We ran vdW-DF-cx on triclinic C$_{13}$H$_6$Te$_{12}$ (P$\bar{1}$, #2) (remark: doubtful: it includes the strain energy of another functional's geometry) and found that its formation enthalpy is 0.61 eV/atom.

When hexagonal CrV$_3$C$_2$N$_2$ (P$\bar{6}$m2, #187) is calculated with PET-OMat-S (machine-learned potential), the formation enthalpy is -0.57 eV/atom.

We ran r2SCAN on Rb2Sc2As2S (I4/mmm) and found that its formation enthalpy is -1.25 eV/atom.

We ran MACE-MPA-0 (machine-learned potential) on Cd2Ge2Sb3P (No. 5) and found that its formation enthalpy is 0.00 eV/atom.

When trigonal BaMn$_2$O$_8$ (P$\bar{3}$m1, #164) is calculated with rVV10, the formation enthalpy is -1.77 eV/atom.

We ran PET-OMat-S (machine-learned potential) on hexagonal La$_3$NbSb$_5$ (P6$_3$/mcm, #193) and found that its formation enthalpy is -0.92 eV/atom.

When tetragonal Co$_2$NiAl$_3$ (P4/mmm, #123) is calculated with rSCAN (remark: doubtful: it includes the strain energy of another functional's geometry), the formation enthalpy is -0.59 eV/atom.

When Hf2Si (I4/mcm) is calculated with BEEF-vdW, the formation enthalpy is -0.74 eV/atom. As measured, it has a formation enthalpy of -188.3 kJ/mol, or -0.6505 eV/atom.

When tetragonal TaAg$_2$Cu (P4/mmm, #123) is calculated with mBEEF, the formation enthalpy is 0.24 eV/atom.

We ran LDA on tetragonal BaPtIrGa$_2$ (I$\bar{4}$m2, #119) (remark: doubtful: it includes the strain energy of another functional's geometry) and found that its formation enthalpy is -0.64 eV/atom.

We ran PET-OMat-S (machine-learned potential) on ZrGe2 (P6222) and found that its formation enthalpy is -0.54 eV/atom.

When Mo4Cu3O12 (Im-3) is calculated with BEEF-vdW (remark: doubtful: it includes the strain energy of another functional's geometry), the formation enthalpy is -1.55 eV/atom.

We ran PBEsol on cubic RuAuP (F$\bar{4}$3m, #216) and found that its formation enthalpy is 0.02 eV/atom.

We ran rSCAN on trigonal PbMg$_5$Se$_4$Te$_2$ (P3m1, #156) (remark: doubtful: it includes the strain energy of another functional's geometry) and found that its formation enthalpy is -1.14 eV/atom.

When orthorhombic ordered Mg$_{0.5}$Zn$_{0.25}$Hg$_{0.25}$Te (Amm2, #38) is calculated with HSE06, the formation enthalpy is -0.73 eV/atom.

We ran r2SCAN on monoclinic Ni$_4$Au$_2$Ag$_3$ (C2/m, #12) and found that its formation enthalpy is 0.21 eV/atom.

We ran MACE-MPA-0 (machine-learned potential) on trigonal Nb$_3$Ta$_2$Mo$_4$ (P$\bar{3}$m1, #164) and found that its formation enthalpy is -0.14 eV/atom.

When MnWCr10 (P-1) is calculated with PBEsol, the formation enthalpy is 0.04 eV/atom.

We ran LDA on orthorhombic Ba$_3$Ti$_2$O$_7$ (Imm2, #44) (remark: doubtful: it includes the strain energy of another functional's geometry) and found that its formation enthalpy is -3.49 eV/atom.

We ran PET-OMat-S (machine-learned potential) on rhombohedral Pb$_2$Cd$_2$SnSe$_5$ (R3m, #160) (R3m ordered phase, 12% dissimilar pairs) and found that its formation enthalpy is -0.50 eV/atom.

We ran SevenNet-l3i5 (machine-learned potential) on monoclinic Zr$_2$TaS$_6$ (C2/m, #12) (remark: doubtful: it includes the strain energy of another functional's geometry) and found that its formation enthalpy is -1.33 eV/atom.

We ran PBEsol on monoclinic Ti$_{10}$PdPt (C2/m, #12) and found that its formation enthalpy is -0.28 eV/atom.

We ran PET-OMat-S+D3(BJ) (machine-learned potential) on triclinic MgGa$_2$SSe$_3$ (P1, #1) and found that its formation enthalpy is -0.82 eV/atom.

We ran r2SCAN on SrBiSeS (R3m) and found that its formation enthalpy is -1.13 eV/atom.